Sn3Ge5S8 (Cm) (ordered Cm structure with 38% unlike-atom pairs) was studied in r2SCAN (remark: doubtful: it includes the strain energy of another functional's geometry), where its energy measured from that of the Cm ordering with an unlike-pair fraction of 25% equals 0.897 meV per atom.
TiTa2Fe3 (P4/mmm) was studied in LDA (remark: without LO-TO splitting), where its top zone-centre optical mode equals 284 1/cm.
Within PBEsol, LiIrF6 (R-3m) is found to have an enthalpy of formation of -1.7 eV/atom.
K3Na2Br5 (I4/mmm) was studied in evGW@r2SCAN, where its calculated bandgap energy equals 7.4 eV.
Within r2SCAN, Ag2CdZn3Ga2S8 (P1) (-1.5% uniaxial strain parallel to [010]) is found to have an a-axis lattice constant of 6.437 Å, a unit cell dimension b of 6.581 Å, a lattice parameter c of 7.970 Å, a density of 4.526 g/cc, a mean nearest-neighbour distance of 2.332 Å and a shortest Cd–neighbor distance in the first coordination shell of 2.515 Å.
Within r2SCAN-L, Cu7Si2 (P-3m1) (pressure: 12 GPa) is found to have a reflectivity R(λ = 589 nm) of 39.93 %, a refractive index n (λ = 589 nm) of 2.035, an extinction coefficient k at 589 nm of 2.083, a refractive index n (λ = 193 nm) of 1.668 and an extinction coefficient k at 193 nm of 1.924.
Within r2SCAN, RhCo7 (Fm-3m) is found to have a density of states within about 0.2 eV of the Fermi energy of 0.763 states/eV per atom, a near-E_F spin polarization of -65.02 % and a largest local magnetic moment (spin contribution) of 2.037 μ_B.
Ba3Al3CdAu4 (Cm) was studied in PET-MAD-S 1.6 (machine-learned potential), where its enthalpy of formation equals -0.6 eV/atom.
GdCoPbSi2 (Aem2) (pressure: 2.5 GPa) was studied in r2SCAN, where its density of states within about 0.2 eV of the Fermi energy equals 0.381 states/eV per atom, its near-E_F spin polarization equals -0.18 % and its largest local magnetic moment (spin contribution) equals 6.792 μ_B.
Within PBEsol, VMn2Si (P4/mmm) (+3% biaxial strain in the (001) plane) is found to have a total magnetic moment per atom of 0.2 Bohr magnetons per atom.
FeTi2Ga2 (P4/mbm) was studied in rSCAN, where its total magnetic moment per atom equals 0.2 Bohr magnetons per atom.
Y3LuS4Te2 (P-1) (ordered P-1 structure with 43% unlike-atom pairs) was studied in PET-OMAD-S+D3(BJ) (machine-learned potential), where its cell volume per atom equals 28 Å^3/atom.